Computed values

binary-encounter-Bethe (BEB) theory on Hartree-Fock orbitals with an ωB97M-V threshold predicts that gaseous Ga(vinyl)3 (name: trivinylgallium) (remark: not checked against measurements) has a total ionization cross section at an incident electron energy of 70 eV of 17.5 Å², a total ionization cross section at an incident electron energy of 100 eV of 17.0 Å², a total ionization cross section at an incident electron energy of 200 eV of 13.5 Å², a total ionization cross section at an incident electron energy of 500 eV of 8.04 Å² and a total ionization cross section at an incident electron energy of 1000 eV of 4.95 Å².

binary-encounter-Bethe (BEB) theory on Hartree-Fock orbitals with an ωB97M-V threshold gives gaseous SeOCl (name: chlorooxoselenium) (remark: not checked against measurements) a total ionization cross section at an incident electron energy of 70 eV of 7.63 Å², a total ionization cross section at an incident electron energy of 100 eV of 7.46 Å², a total ionization cross section at an incident electron energy of 200 eV of 5.94 Å², a total ionization cross section at an incident electron energy of 500 eV of 3.49 Å² and a total ionization cross section at an incident electron energy of 1000 eV of 2.11 Å².

binary-encounter-Bethe (BEB) theory on Hartree-Fock orbitals with an ωB97M-V threshold predicts that gaseous GaCl2(dmae) (name: dichloro(2-dimethylaminoethoxo)gallium) (remark: not checked against measurements) has a total ionization cross section at an incident electron energy of 70 eV of 21.3 Å², a total ionization cross section at an incident electron energy of 100 eV of 21.1 Å², a total ionization cross section at an incident electron energy of 200 eV of 17.2 Å², a total ionization cross section at an incident electron energy of 500 eV of 10.4 Å² and a total ionization cross section at an incident electron energy of 1000 eV of 6.42 Å².

binary-encounter-Bethe (BEB) theory on Hartree-Fock orbitals with an ωB97M-V threshold predicts that gaseous AgCl (name: silver monochloride) (remark: not checked against measurements; Hartree-Fock's electronic state may differ from DFT's) has a total ionization cross section at an incident electron energy of 70 eV of 8.85 Å², a total ionization cross section at an incident electron energy of 100 eV of 8.60 Å², a total ionization cross section at an incident electron energy of 200 eV of 6.95 Å², a total ionization cross section at an incident electron energy of 500 eV of 4.20 Å² and a total ionization cross section at an incident electron energy of 1000 eV of 2.59 Å².

binary-encounter-Bethe (BEB) theory on Hartree-Fock orbitals with an ωB97M-V threshold predicts that gaseous imidazole (remark: not checked against measurements) has a total ionization cross section at an incident electron energy of 70 eV of 9.75 Å², a total ionization cross section at an incident electron energy of 100 eV of 9.64 Å², a total ionization cross section at an incident electron energy of 200 eV of 7.82 Å², a total ionization cross section at an incident electron energy of 500 eV of 4.67 Å² and a total ionization cross section at an incident electron energy of 1000 eV of 2.85 Å².

binary-encounter-Bethe (BEB) theory on Hartree-Fock orbitals with an ωB97M-V threshold gives gaseous ZnEt(iPr) (name: ethyl(isopropyl)zinc) (remark: not checked against measurements) a total ionization cross section at an incident electron energy of 70 eV of 16.8 Å², a total ionization cross section at an incident electron energy of 100 eV of 16.4 Å², a total ionization cross section at an incident electron energy of 200 eV of 13.3 Å², a total ionization cross section at an incident electron energy of 500 eV of 8.07 Å² and a total ionization cross section at an incident electron energy of 1000 eV of 5.00 Å².

binary-encounter-Bethe (BEB) theory on Hartree-Fock orbitals with an ωB97M-V threshold gives gaseous SiF2(OH) (name: difluoro(hydroxo)silicon) (remark: not checked against measurements) a total ionization cross section at an incident electron energy of 70 eV of 5.55 Å², a total ionization cross section at an incident electron energy of 100 eV of 5.85 Å², a total ionization cross section at an incident electron energy of 200 eV of 5.22 Å², a total ionization cross section at an incident electron energy of 500 eV of 3.37 Å² and a total ionization cross section at an incident electron energy of 1000 eV of 2.13 Å².

binary-encounter-Bethe (BEB) theory on Hartree-Fock orbitals with an ωB97M-V threshold gives gaseous ZnMe2(NHMe2) (name: (dimethylamine)dimethylzinc) (remark: not checked against measurements) a total ionization cross section at an incident electron energy of 70 eV of 16.9 Å², a total ionization cross section at an incident electron energy of 100 eV of 16.7 Å², a total ionization cross section at an incident electron energy of 200 eV of 13.6 Å², a total ionization cross section at an incident electron energy of 500 eV of 8.27 Å² and a total ionization cross section at an incident electron energy of 1000 eV of 5.14 Å².